Simulation summary

LiSr2Al(CN2)4 (space group C2/c) | DFT (r2SCAN) | formation energy: -0.81 eV/atom
RbNa2Fe3(P2O7)2Cl (space group C2/c) | r2SCAN+U | formation energy: -2.31 eV/atom
antiperovskite Sr3SnO | r2SCAN+rVV10 | formation energy: -1.74 eV/atom
SrPd2InGe (space group P4/nmm, #129) | DFT (r2SCAN) | formation energy: -0.73 eV/atom
Li3MoCl6 (space group P-31c) | r2SCAN+U | formation energy: -1.75 eV/atom
La2MgNi (space group P4/mmm, #123) | DFT (r2SCAN) | formation energy: -0.15 eV/atom
NaBaTbWO6 (space group F-43m) | DFT (r2SCAN) | formation energy: -2.93 eV/atom
Sn2SbSe (space group P4/mmm, #123) | r2SCAN+rVV10 | formation energy: -0.20 eV/atom
Sc3TiNi4 (space group P4/mmm, #123) | DFT (r2SCAN) | formation energy: -0.44 eV/atom
Lu2CuO4 (space group I4/mmm) | r2SCAN+U | formation energy: -2.97 eV/atom
ordered Ca3Sb0.5As1.5 (space group Cmc21, #36) | r2SCAN+rVV10 | formation energy: -1.26 eV/atom
LuCm3V4O16 (space group C222, #21) | DFT (r2SCAN) | formation energy: -3.19 eV/atom